DFT results

| compound | space group | case | method | remark | result |
|---|---|---|---|---|---|
| BCl3 on clean NiAl(110) | - | molecular adsorbate, areal density 1.08 nm⁻² | r²SCAN+rVV10 | - | net Bader charge on the adsorbate -0.96 e; work function change on adsorption 0.29 eV |
| I/Cu(110) with 11.2 I atoms nm⁻² adsorbed on the originally clean surface | - | periodic surface cell, 0.72 nm² in area | r²SCAN+rVV10 | a rebuilt layer, which a real surface needn't reach; from a provisional projection | mean I-Cu ICOHP (added I bonded to 3 Cu) -1.24 eV; mean I-Cu bond order ICOBI (added I bonded to 3 Cu) 0.20 |
| amorphous InGaZnO4 | - | In atom (bonded to 5 O and 1 H; to 6 O without the defect; 2.23 Å from the defect) at an O vacancy holding one H (charge +1; as H on metal; the missing O was bonded to 1 In, 1 Ga and 1 Zn; nearest metals Ga at 2.0 Å, In at 2.3 Å, Zn at 2.5 Å, Ga at 2.8 Å and Ga at 3.2 Å) | r2SCAN | such values missed their lab check, which had only other elements; a learned potential made the glass | quadrupole coupling C_Q of ¹¹⁵In -228 MHz; field-gradient asymmetry η 0.58 |
| one Hf atom on free-standing monolayer h-BN with a four-atom hole (one N and its three neighbours) | - | where it lands, in a periodic sheet of 68 atoms | r²SCAN+rVV10 | - | highest filled level relative to the vacuum (on the atom's side) -5.92 eV; lowest empty level relative to the vacuum (on the atom's side) -5.39 eV |
| Al(iPr)3 adsorbed on hydroxylated α-Al2O3(0001), with 15.3 bridging OH per nm² | - | molecular adsorbate, areal density 0.73 nm⁻² | ωB97M-V//r²SCAN+rVV10 | not checked against measurements | adsorption energy (negative if bound) -1.74 eV |
| a 6-atom Mo cluster on Al(111) | - | unreacted with the surface | RPBE | the same calculation in r2SCAN+rVV10 missed its lab check; rests on an intact structure that is metastable against reacting with the surface | energy of the heaped or upright form less the flat-lying form -0.56 eV |
| NH4⁺-assisted Ge–O cleavage by aqueous HF2⁻ in the Ge(OH)3-OGe(OH)3 model of GeO2 | - | 1 M pre-complexed etchant, +3 explicit H2O, associative route | PBE0-D3(BJ)/SMD//B3LYP-D4 | this method missed its lab check; in ωB97M-V/SMD it lies below a neighboring minimum, so is no barrier from that side | Gibbs energy of the second transition state relative to the separated reactants (H transfer, 25 °C) 4.1 kJ/mol |
| monoclinic (P21/c) Hf0.5Zr0.5O2 with Ca on 3.12% of the cation sites and compensating vacancies on 1.56% of the O sites | - | clamped to the polar phase's (001) plane at 0% biaxial strain, in its own lowest orientation, one quasi-random Zr16Hf15CaO63 cell | LDA | not checked against measurements | computed band gap (counting any defect levels) 3.7 eV |
| amorphous Ta2O5 with 4.7×10¹⁴ OH/cm² | - | MoCl5 adsorbed on a full inhibitor layer of aniline (bound by aniline + OH* → C6H6N* + H2O; 3.9 per nm²), less one molecule per cell,, 1.27 nm² of surface per supercell | HSE06-D3(BJ)//r²SCAN+rVV10 | not checked against measurements; one patch of a glass that a learned potential made; the adsorbed precursor is ionized, so this holds only at about one per cell; the slab has a lower form | molecular adsorption energy (negative if bound) -1.30 eV |
| scandium trialuminide (Al3Sc) | Pm-3m, cubic | Cr diffusing by the vacancy mechanism, substitutional on the Al site, paired with an Al vacancy, chemical potentials limited by the elemental phases or spontaneous vacancy formation, competing compounds neglected | RPBE on r²SCAN geometries | the same calculation in r2SCAN missed its lab check; diffusion in real samples may be far faster | activation energy of diffusion with equilibrium vacancies (Al-rich) 2.53 eV; activation energy of diffusion with equilibrium vacancies (Sc-rich) 1.95 eV |
| alpha-Ti | P63/mmc | Si on Ti's site | RPBE | the same calculation in PBEsol missed its lab check | isotropic principal value of the elastic dipole (positive if it expands the crystal) -4.9 eV |
| (0001) facet of a graphite crystal | - | one impact of a neutral 5 eV Ar atom, angle to normal: 45°, impact parameters: 1.90 Å and 1.47 Å (two top-layer C atoms), slab temperature: 0 K, depth origin: topmost host atom, positive downward | r²SCAN molecular dynamics | the total energy wasn't well conserved; one trajectory, not a mean | kinetic energy of the projectile (at 80.6 fs) 2.54 eV; kinetic energy of the projectile (at 98.8 fs) 2.71 eV; kinetic energy of the projectile (at 117 fs) 2.77 eV; kinetic energy of the projectile (at 135.2 fs) 2.79 eV; kinetic energy of the projectile (at 153.3 fs) 2.79 eV |
| CN adsorbed on the Mo/N-terminated (001) surface of β-Mo2N | - | - | rev-vdW-DF2 | - | net Bader charge on the adsorbate -1.25 e; work function change on adsorption (one adsorbate per 1.08 nm²) 0.30 eV; highest harmonic wavenumber of the adsorbate 1359 cm-1 |
| a-InZnO (In:Zn = 1:3) | - | O atom (bonded to 4 Zn; 3.50 Å from the defect) at interstitial H (charge -1; as a hydroxyl; nearest metals Zn at 2.2 Å, Zn at 2.3 Å, Zn at 2.4 Å, Zn at 2.6 Å and In at 2.8 Å) | LAK on r²SCAN geometries | such values missed their lab check; a learned potential made the glass; it may ionize in a larger cell; metals trap two of the electrons, and in HSE06 such forms are almost never as stable as charge +1 | quadrupole coupling C_Q of ¹⁷O 4.91 MHz |
| second transition state in the aqueous cleavage of the Al-O bond of [Al(OH)3-OSi(OH)3]⁻ (a cluster model of a silicate of Al) by HCl | - | 3 further explicit waters, etchant at 1 mol/L, its parts already together, a path on which the metal first binds the new group; at this point: Al-O breaks | ωB97M-V/SMD//B3LYP-D4 | - | Al-O Wiberg bond order (bond to the leaving group) 0.13; intrinsic atomic orbital charge on the central Al 1.36 e; intrinsic atomic orbital charge on the leaving O -0.89 e |
| •Si≡Si3 defect near the SiO2/Si(001) interface | - | located in Si, interface 2 at a distance of 0.8 Å | r2SCAN | one site in one model; shallow levels aren't counted | stable charge with the Fermi level at the VBM of Si 0.00 e; stable charge with the Fermi level at the CBM of Si -1 e |